{"formula": "KMo3S3", "sg": "P63/m", "xc": "r2SCAN", "calculated band-gap energy [eV]": 0.00}
{"formula": "rhombohedral Si2S3", "sg": "R-3, no. 148", "xc": "HSE06", "calculated band-gap energy [eV]": 3.34}
{"formula": "orthorhombic YTc3Si2", "sg": "Cccm, no. 66", "xc": "r2SCAN+rVV10", "calculated band-gap energy [eV]": 0.00}
{"formula": "Al4Ge3O12", "sg": "Pnma", "xc": "HSE06", "calculated band-gap energy [eV]": 5.61}
{"formula": "Zn5Te4Se", "sg": "P3m1", "xc": "DD-r2SCANH with spin-orbit coupling", "calculated band-gap energy [eV]": 1.48}
{"formula": "NaAlSi6O(CN2)4N6", "sg": "P1", "xc": "PBE0", "calculated band-gap energy [eV]": 6.17}
{"formula": "triclinic Fe2OsAl2Si3", "sg": "P-1, no. 2", "xc": "HSE06", "calculated band-gap energy [eV]": 1.06}
{"formula": "SrErAl3SiO3N4", "sg": "P63mc", "xc": "r2SCAN", "remark": "4f levels left out", "calculated band-gap energy [eV]": 2.95}
{"formula": "cubic Au3Ge2Si3P6", "sg": "I-43m, no. 217", "xc": "r2SCAN", "calculated band-gap energy [eV]": 0.57}
{"formula": "trigonal Al2WSiON4", "sg": "P3m1, no. 156", "xc": "HSE06", "calculated band-gap energy [eV]": 2.29}
{"formula": "trigonal YTiTaO6", "sg": "P3, no. 143", "xc": "r2SCANh", "calculated band-gap energy [eV]": 4.82}
{"formula": "orthorhombic LuBeCrO4", "sg": "Pnma, no. 62", "xc": "HSE06", "calculated band-gap energy [eV]": 4.76}